[r²SCAN] InKP [P-1]: volume per atom = 29.2 Å3/atom
[r²SCAN] rock-salt YS [Fm-3m], (0 0 1) facet, d_slab = 16.4 Å: surface energy σ = 0.68 J m⁻²
[HSE12s] AlFeSi [I4mm], Fe_Si[0], 27-atom supercell: near-Fermi-level density of states (DOS, window half-width ≈ 0.4 eV) = 0.223 states/eV per atom, electron spin polarization in an energy window around E_F = -13.60 %, total magnetic moment per cell = 15.07 Bohr magnetons, maximum site-projected spin moment = 3.161 Bohr magnetons
[HSE12] Li, film with its surfaces parallel to the (0001) planes, thickness of about 15 Å, with substitution of the outermost Li by Mg: calculated band gap E_g = 0.00 eV
[HSE12] ZnCd2S3 [Cm]: absorption edge at α = 10 μm⁻¹ = 4.035 eV, optical reflectance for 589 nm light = 16.05 %, RI at 589 nm = 2.337, extinction coefficient at 589 nm = 0.000, RI at 193 nm = 2.773, extinction coefficient at 193 nm = 0.901
[rev-vdW-DF2] PdF4 [Cmce]: near-Fermi-level density of states (DOS, window half-width ≈ 0.2 eV) = 0.542 states/eV per atom
[DFT-LDA] InAuPd3 [Cmcm], (1 0 0) facet, d_slab = 9.2 Å (remark: doubtful: it includes the strain energy of another functional's geometry): surface energy σ = 1.62 J m⁻²
[r²SCAN] ordered W0.6875Mo0.3125 [Pm], V_W[0] (site 3 of 8), 32-atom supercell: near-Fermi-level density of states (DOS, window half-width ≈ 0.4 eV) = 0.474 states/eV per atom
[PBEsol+DMFT] Zr2MnIn2S6 [C2/m] (remark: not the ground state): largest screened d-shell local moment in the paramagnetic phase = 4.734 Bohr magnetons, maximum instantaneous local moment of a d shell = 4.762 Bohr magnetons
[GGA-PBEsol] Rh3W [P6_3/mmc], Ni_Rh, site fraction 1/18: near-Fermi-level density of states (DOS, window half-width ≈ 0.4 eV) = 0.707 states/eV per atom
[optPBE-vdW] fluorite-type NiSi2, (3 1 1) facet, d_slab = 14.6 Å: vacuum work function = 5.03 eV; vs measured: NiSi2 (Fm-3m): work function 5.03 eV
[HSE] SrCa2In2Ge [Cmcm] (remark: doubtful: it includes the strain energy of another functional's geometry): ΔE_f = -0.53 eV/atom
[HSE06+D3(BJ)] PtSnSe4 [C2/m], S_Se (next to 2 Pt and 1 Sn), site fraction 1/24 (remark: doubtful: the reference from which the result counts may be unsound): substitutional energy = -0.09 eV
[HISS] gamma2-Al8Mn5, Hf_Mn (next to 3 Al and 9 Mn), site fraction 1/10: near-Fermi-level density of states (DOS, window half-width ≈ 0.4 eV) = 0.411 states/eV per atom, electron spin polarization in an energy window around E_F = -16.75 %, total magnetic moment per cell = 33.3 Bohr magnetons, maximum site-projected spin moment = 4.213 Bohr magnetons
[HSE] rhombohedral NbKO3, Br_O, site fraction 1/21 (remark: doubtful: the cell isn't fully relaxed): calculated width of the largest electronic gap close to E_F = 2.854 eV, calculated highest occupied to lowest unoccupied eigenvalue gap = 0.000 eV
[r2SCAN+SOC] Ir2HfSc [P4/mmm], (1 1 0) facet, d_slab = 11.0 Å: near-Fermi-level density of states (DOS, window half-width ≈ 0.2 eV) = 0.678 states/eV per atom